Computed values

compound & symmetry & system & method & remark & result \\
\hline
Heusler AlPd$_{2}$Sc & Fm$\bar{3}$m, cubic & - & PBEsol + Boltzmann transport & the same calculation in r2SCAN missed its lab check; the phonons aren't converged; the lattice has imaginary phonons at 295 K in one or more functionals & ρ$_{ph}$(673 K) 50.0 μΩ-cm \\
two-atom system of uncharged Sn and Sb in free space & - & lowest-energy state found, with respect to the isolated atoms & scalar-relativistic r2SCAN & not checked against measurements & pair interaction energy at an interatomic distance of 2.4 Å -2.051 eV \\
bare W(110) & - & ordered monolayer of the carboxylic acid C11H5F17O2 (R-COOH → RCOO* + ½ H2, R = 1H,1H,2H,2H-perfluorodecyl) & BEEF-vdW on rev-vdW-DF2 geometries & not checked against measurements; a small difference, which magnifies errors & differential reaction energy per molecule from 2.36 to 2.83 molecules/nm² (negative = favorable) -2.9 eV \\
bulk GaN (P63mc) in which magnesium occupies 2.78% of the gallium positions (impurity density 1.2×10²¹ cm⁻³) & - & periodic dopants in the neutral charge state, lattice vectors of the r2SCAN-relaxed undoped host, spin-orbit effects omitted & LAK on r2SCAN geometries & the same calculation in HSE06 missed its lab check & c-axis optical effective mass of the pure host with the Fermi level rigidly shifted to give the same hole density 1.47 mₑ; rigid-band in-plane (⊥ c) optical effective mass of the undoped host at the same hole density 1.45 mₑ \\
scission of surface-bound CCH$_{2}$CH$_{2}$CCCHCHC into surface-bound CCH$_{2}$CH$_{2}$C and CCHCHC on Ir(111) predosed with O to 5.8 atoms/nm² & - & surface cell area 1.03 nm² & rev-vdW-DF2 & not checked against measurements; the layer rearranges into a higher form than its reference, and a lower one may exist & reaction energy E$_{rxn}$, non-interacting separate adsorbates -0.12 eV \\
amorphous In-Ga-Zn oxide (In:Ga:Zn = 2:3:1) & - & O atom (bonded to 3 Ga; 3.59 Å from the defect) at interstitial H (charge +1; as a hydroxyl; nearest metals Ga at 2.6 Å, Zn at 2.6 Å, Ga at 2.6 Å, Ga at 2.9 Å and Ga at 3.3 Å) & r2SCAN & such values missed their lab check; a learned potential made the glass & ¹⁷O quadrupolar coupling constant C_Q 5.40 MHz; η$_{Q}$ 0.18 \\
gaseous Sc(MeCp)2⁺ & - & singlet, cation of: bis(methylcyclopentadienyl)scandium & ωB97X-D3(BJ) & - & Sc Hirshfeld charge 0.66 e; Hirshfeld charge on each methylcyclopentadienyl ligand 0.17 e \\
3C-SiC (F-43m) with In on 3.12% of the Si sites (1.5×10²¹ cm⁻³) & - & periodic array of neutral dopants, at the undoped r2SCAN lattice, no spin-orbit coupling & TASK on r2SCAN geometries & not checked against measurements & computed bandgap of the undoped material 1.990 eV \\
P(CH3)2 adsorbed on Cu(111) & - & - & optB88-vdW//rev-vdW-DF2 & the same calculation in rev-vdW-DF2 missed its lab check & ΔE$_{f}$ (vs. CH$_{4}$(g), PH$_{3}$(g), H$_{2}$(g)) -0.08 eV \\
In-Ga-Zn oxide (amorphous, 4:1:1 metal atomic ratio) & - & O atom (neighbours Ga at 1.82 Å (which has 4 O), Zn at 1.85 Å (4 O), In at 2.22 Å (4 O); 3.37 Å from the defect) at an O vacancy (charge 0; the missing O was bonded to 3 In and 1 Ga; nearest metals Ga at 1.5 Å, In at 1.8 Å, In at 2.3 Å, In at 2.8 Å and In at 3.8 Å), broadening of 1 eV, energy axis shifted so the ZnO peak matches experiment & r2SCAN with half a core hole & not checked against measurements; a learned potential made the glass & X-ray absorption cross-section σ at O K-edge peak 1 of 3 0.91 Mb; σ$_{peak}$ (O K-edge, 2nd of 3 peaks) 0.97 Mb; peak absorption cross section σ$_{peak}$ at the oxygen K edge (3rd peak out of 3) 0.58 Mb \\
clean Al(111) surface & - & C atom (in CH3; bonded to 3 H, and to Al of the surface) of reacted InMe3 (split into C2H6In (on Al) and CH3 (on Al)), adsorbed at an areal density of 0.91/nm² & RPBE ΔSCF on r2SCAN+rVV10 geometries & not checked against measurements; other products may be lower & C 1s binding energy shift with respect to C bound to 3 H and one In in gaseous trimethylindium after addition of the adsorbate-free substrate's work function -2.19 eV \\
gas-phase ion-pair formation e⁻ + Rh(hfac)(cod) → Rh(hfac)⁻ + cod⁺ + e⁻ & - & cod: 1,5-cyclooctadiene, hfac: hexafluoroacetylacetonato & r2SCAN-D4//ωB97X-D3(BJ) & not checked against measurements; the double hybrid and the other functionals disagree & thermodynamic threshold (T = 0 K) 10.48 eV \\
amorphous In-Ga oxide (In:Ga = 1:5) & - & O atom (bonded to 3 Ga; 1.73 Å from the defect) at interstitial H (charge -1; as a hydroxyl; nearest metals Ga at 2.6 Å, Ga at 2.6 Å, Ga at 2.7 Å, Ga at 2.8 Å and Ga at 2.8 Å) & HSE06 on r2SCAN geometries & such values missed their lab check; a learned potential made the glass; metals trap two of the electrons, and in HSE06 such forms are almost never as stable as charge +1; includes a lasting rearrangement of the glass & ¹⁷O quadrupolar coupling constant C_Q 4.09 MHz \\
amorphous HfO$_{2}$ with 6.7 OH/nm² & - & reaction O-H* + MoCl5 → O-MoCl4* + HCl, 1.19 nm² supercell & HSE06-D3(BJ)//r2SCAN+rVV10 & r2SCAN+rVV10 missed its lab check on barriers; one patch of a glass that a learned potential made; the saddle may be that of another motion & apparent barrier (transition state vs. separated reactants) -2.36 eV \\
low-density a-InGaZnO$_{4}$ model with ρ = 4.75 g·cm⁻³ & - & O atom (bonded to 1 In, 1 Ga and 2 Zn; 2.95 Å from the defect) at interstitial H (charge -1; as H on metal; nearest metals Ga at 1.7 Å, Zn at 1.8 Å, Ga at 3.1 Å, In at 3.4 Å and In at 3.5 Å) & r2SCAN & not checked against measurements; a learned potential made the glass; usually not the lowest form at this charge; without the cell's charged background, about 0.2 eV higher per unit of positive charge; with the core hole its sign may differ & initial-state chemical shift of the O 1s binding energy from its mean in the defect-free film -0.52 eV; initial-state O 1s core-level shift (CLS) from the same atom's binding energy in the pristine structure -0.37 eV \\
YAG (Y3Al5O12) & Ia-3d & interstitial Ta & G0W0@r2SCAN + r2SCAN relaxation energies & a lower state may be missing; spin-orbit coupling matters here, and is left out; less sure for a partly filled d or f shell; an unsure finite-size correction; the host's gap may be too narrow; not converged with the cell's size; not checked against measurements & trap level E$_{t}$ − E$_{v}$ (+4/+5) 3.37 eV; trap level E$_{t}$ − E$_{v}$ (+3/+4) 4.38 eV; trap level E$_{t}$ − E$_{v}$ (+2/+3) 5.04 eV \\